First-principles data

DFT (r2SCAN) gives full-Heusler Fe<sub>2</sub>TaAl (T = 300 K) a lattice thermal conductivity κ<sub>L</sub> of 35 W m-1 K-1, a monoisotopic lattice thermal conductivity of 35 W m-1 K-1, a lattice thermal conductivity at a crystallite size of 100 nm of 14 W m-1 K-1, a thermal diffusivity due to phonons of 12 mm²/s, an isochoric heat capacity Cv of 2.87 MJ/(m³ K) and a heat-capacity-weighted anharmonic linewidth-to-frequency ratio in percent of 0.31.

DFT (r2SCAN) predicts that Rh2UO6 (space group P42/mnm) (at 300 K) has a lattice thermal conductivity κ<sub>L</sub> of 22 W m-1 K-1, a monoisotopic lattice thermal conductivity of 22 W m-1 K-1, a lattice thermal conductivity at a crystallite size of 100 nm of 12 W m-1 K-1, a thermal diffusivity due to phonons of 8.3 mm²/s, an isochoric heat capacity Cv of 2.64 MJ/(m³ K) and a heat-capacity-weighted anharmonic linewidth-to-frequency ratio in percent of 0.70.

r²SCAN+U predicts that Mg<sub>14</sub>ZnCoO<sub>16</sub> (space group P4/mmm, tetragonal) (T = 300 K) has a lattice thermal conductivity (κ<sub>l</sub>) along [100] of 26 W m-1 K-1, a b-axis lattice thermal conductivity of 26 W m-1 K-1 and a κ<sub>ph</sub> ∥ c of 28 W m-1 K-1.

r²SCAN+U predicts that Mn<sub>2</sub>VO<sub>6</sub> (space group P4<sub>2</sub>/mnm, tetragonal) (T = 300 K) has a lattice thermal conductivity κ<sub>L</sub> of 28 W m-1 K-1, a monoisotopic lattice thermal conductivity of 28 W m-1 K-1, a lattice thermal conductivity at a crystallite size of 100 nm of 16 W m-1 K-1, a thermal diffusivity due to phonons of 8.9 mm²/s, an isochoric heat capacity Cv of 3.12 MJ/(m³ K) and a heat-capacity-weighted anharmonic linewidth-to-frequency ratio in percent of 0.95.

r²SCAN+rVV10 gives Ba<sub>2</sub>MgSbAs (space group Cmc2<sub>1</sub>, orthorhombic) (T = 300 K) a lattice thermal conductivity κ<sub>L</sub> of 1.4 W m-1 K-1, a monoisotopic lattice thermal conductivity of 1.4 W m-1 K-1, a lattice thermal conductivity at a crystallite size of 100 nm of 0.97 W m-1 K-1, a thermal diffusivity due to phonons of 1.2 mm²/s, an isochoric heat capacity Cv of 1.15 MJ/(m³ K) and a heat-capacity-weighted anharmonic linewidth-to-frequency ratio in percent of 2.7.

r²SCAN+U gives NiV2Te2O10 (space group P-1) (at 300 K) a lattice thermal conductivity κ<sub>L</sub> of 4.3 W m-1 K-1, a monoisotopic lattice thermal conductivity of 4.4 W m-1 K-1, a lattice thermal conductivity at a crystallite size of 100 nm of 3.3 W m-1 K-1, a thermal diffusivity due to phonons of 1.7 mm²/s, an isochoric heat capacity Cv of 2.59 MJ/(m³ K) and a heat-capacity-weighted anharmonic linewidth-to-frequency ratio in percent of 2.0.

DFT (r2SCAN) predicts that double perovskite Ca<sub>2</sub>ScOsO<sub>6</sub> (T = 300 K) has a lattice thermal conductivity κ<sub>L</sub> of 6.7 W m-1 K-1, a monoisotopic lattice thermal conductivity of 6.7 W m-1 K-1, a lattice thermal conductivity at a crystallite size of 100 nm of 4.5 W m-1 K-1, a thermal diffusivity due to phonons of 2.4 mm²/s, an isochoric heat capacity Cv of 2.72 MJ/(m³ K) and a heat-capacity-weighted anharmonic linewidth-to-frequency ratio in percent of 1.9.

r²SCAN+rVV10 predicts that MgGa2Te4 (space group I-42m) (at 600 K) has a lattice thermal conductivity κ<sub>L</sub> of 3.1 W m-1 K-1, a monoisotopic lattice thermal conductivity of 3.1 W m-1 K-1, a lattice thermal conductivity at a crystallite size of 100 nm of 2.2 W m-1 K-1, a thermal diffusivity due to phonons of 2.4 mm²/s, an isochoric heat capacity Cv of 1.29 MJ/(m³ K) and a heat-capacity-weighted anharmonic linewidth-to-frequency ratio in percent of 2.2.